Calculated properties

formula & space group & method & formation energy [eV per atom] \\
\hline
CdZn$_2$S$_3$ & Cmc2$_1$, No. 36 & r²SCANh & -0.96 \\